Simulation summary

HSE06 + SOC run on Bi₁₂SnO₂₀ (I23), holes in the valence band finished: Seebeck coefficient α for a doping density of 1e+18/cm³ at 300 K = 590 uV/K, Seebeck coefficient α for a doping density of 1e+19/cm³ at 300 K = 394 uV/K, Seebeck coefficient α for a doping density of 1e+20/cm³ at 300 K = 210 uV/K, Seebeck coefficient α for a doping density of 1e+21/cm³ at 300 K = 78 uV/K
r²SCAN run on YRhO3 (Pnma) finished: rms atomic displacement of yttrium per Cartesian direction at 298 K = 0.068 angstrom, rms atomic displacement of rhodium per Cartesian direction at 298 K = 0.054 angstrom, rms atomic displacement of oxygen per Cartesian direction at 298 K = 0.079 angstrom
r2SCAN + SOC run on Pb₂ZrTiO₆ (lead zirconate titanate 50/50) (I4mm), electron carriers finished: Seebeck coefficient α for a doping density of 1e+18/cm³ at 900 K = -721 uV/K, Seebeck coefficient α for a doping density of 1e+19/cm³ at 900 K = -523 uV/K, Seebeck coefficient α for a doping density of 1e+20/cm³ at 900 K = -326 uV/K, Seebeck coefficient α for a doping density of 1e+21/cm³ at 900 K = -140 uV/K
r2SCAN and r2SCAN+rVV10 run on BaSnF₄ (barium tin tetrafluoride) (P4/nmm) finished: optical dielectric constant = 3.10, ε_0 − ε_∞ = 21.5, RI = 1.76, birefringence δ = 0.109, reflectance R (hν < E_g) = 0.076, clamped-ion polarisability = 9.86 Å³ per formula unit
r²SCAN run on In₇Te₁₀ (R32) (remark: signs depend on the cell's orientation) finished: SHG tensor component d11 = 27.9 pm/V
r2SCAN+rVV10 run on Ba₂CaAl₂P₄ (C2/m), 300 K finished: cubic anharmonic force as a percentage of the harmonic force at classical thermal displacements = 18, 100 × τ_4ph⁻¹/τ_total⁻¹ for heat-carrying modes = 6, Wigner coherence term as a percentage of total κ_L = 3
r2SCAN+U and HSE06 run on BiCrTiO6 (P42nm) finished: max. polar LO freq. = 731 1/cm
r²SCAN run on Mg₆MnSe₈ (Fm3̄m), 600 K finished: frequency at which the normalised accumulated lattice thermal conductivity for 100 nm crystallites reaches 50% = 66 1/cm, frequency at which the normalised accumulated lattice thermal conductivity for 100 nm crystallites reaches 90% = 155 1/cm
r²SCAN run on AuIrS₂ (P6₃/mmc), 300 K finished: cubic anharmonic force as a percentage of the harmonic force at classical thermal displacements = 13, 100 × τ_4ph⁻¹/τ_total⁻¹ for heat-carrying modes = 11, Wigner coherence term as a percentage of total κ_L = 0.00
r2SCAN+U run on ilmenite CoMnO₃, 600 K finished: cubic anharmonic force as a percentage of the harmonic force at classical thermal displacements = 19, 100 × τ_4ph⁻¹/τ_total⁻¹ for heat-carrying modes = 10, Wigner coherence term as a percentage of total κ_L = 5
HSE06 + SOC run on CuNb₃O₈ (P2₁/c) (remark: The electrons are so heavy that they may hop rather than move in bands, which the calculation assumes) finished: σ/τ at zero doping and T = 900 K = 0.00012 ×10¹⁸ per Ω m s
HSE06 + SOC run on 1T-ZrS2 (P-3m1) finished: n_i at 900 K = 9.6e+15 cm^-3
r2SCAN + SOC run on Sr₂ZrGeO₆ (Fm3̄m), electron carriers finished: Seebeck coefficient α for a doping density of 1e+18/cm³ at 900 K = -761 uV/K, Seebeck coefficient α for a doping density of 1e+19/cm³ at 900 K = -562 uV/K, Seebeck coefficient α for a doping density of 1e+20/cm³ at 900 K = -366 uV/K, Seebeck coefficient α for a doping density of 1e+21/cm³ at 900 K = -186 uV/K
r²SCAN run on Ca₂Ga₂GeO₇ (P2₁) finished: volume = 13.4 Å^3/atom
HSE run on half-Heusler ErAuSn (F4̄3m), holes in the valence band finished: Seebeck coefficient α for a doping density of 1e+18/cm³ at 900 K = 3 uV/K, Seebeck coefficient α for a doping density of 1e+19/cm³ at 900 K = 29 uV/K, Seebeck coefficient α for a doping density of 1e+20/cm³ at 900 K = 165 uV/K, Seebeck coefficient α for a doping density of 1e+21/cm³ at 900 K = 79 uV/K
HSE06 + SOC run on SrSbF₅ (Pbcm), electron carriers finished: maximum power factor per unit relaxation time (PF/τ) at 300 K = 9.1 ×10¹⁰ W/(m K² s), maximum power factor per unit relaxation time (PF/τ) at 600 K = 24 ×10¹⁰ W/(m K² s), maximum power factor per unit relaxation time (PF/τ) at 900 K = 34 ×10¹⁰ W/(m K² s)
r²SCAN run on okayamalite (Ca₂SiB₂O₇), 300 K finished: frequency at 50% cumulative lattice thermal conductivity = 103 1/cm, frequency at 90% cumulative lattice thermal conductivity = 249 1/cm
r²SCAN run on CsBePO₄ (caesium beryllium phosphate) (Pnma) finished: calculated VBM–CBM gap = 6.06 eV
r²SCAN run on BiBO₃ (bismuth orthoborate) (P2₁/c), 600 K finished: frequency at which the normalised accumulated lattice thermal conductivity for 100 nm crystallites reaches 50% = 50 1/cm, frequency at which the normalised accumulated lattice thermal conductivity for 100 nm crystallites reaches 90% = 332 1/cm
r²SCAN run on Si₇C (P4̄3m) finished: average phonon frequency of the Si atoms = 350 1/cm, average phonon frequency of the C atoms = 537 1/cm
r2SCAN + SOC run on sulphohalite (Na₆(SO₄)₂ClF), electron carriers finished: Seebeck coefficient α for a doping density of 1e+18/cm³ at 900 K = -560 uV/K, Seebeck coefficient α for a doping density of 1e+19/cm³ at 900 K = -363 uV/K, Seebeck coefficient α for a doping density of 1e+20/cm³ at 900 K = -177 uV/K
r2SCAN + SOC run on BaTiV₂O₈ (P3̄m1), electron carriers finished: Seebeck coefficient α for a doping density of 1e+18/cm³ at 900 K = -748 uV/K, Seebeck coefficient α for a doping density of 1e+19/cm³ at 900 K = -550 uV/K, Seebeck coefficient α for a doping density of 1e+20/cm³ at 900 K = -353 uV/K, Seebeck coefficient α for a doping density of 1e+21/cm³ at 900 K = -165 uV/K
r²SCAN run on hexagonal perovskite Ba₅Ta₄O₁₅, 600 K finished: κ_lat = 2.0 W/m-K, κ_L (isotopically pure) = 2.0 W/m-K, lattice thermal conductivity at a grain size of 100 nm = 1.8 W/m-K, lattice contribution to the thermal diffusivity = 0.75 mm²/s, constant-volume volumetric heat capacity ρc_v = 2.70 MJ/(m³ K), heat-capacity-weighted anharmonic linewidth (% of frequency) = 4.4
HSE06 + SOC run on ZnAl₂Se₂S₂ (C2), electron carriers finished: maximum S²σ/τ at 300 K for abs(S) ≥ 100 μV/K = 2.3 ×10¹⁰ W/(m K² s), maximum S²σ/τ at 600 K for abs(S) ≥ 100 μV/K = 19 ×10¹⁰ W/(m K² s)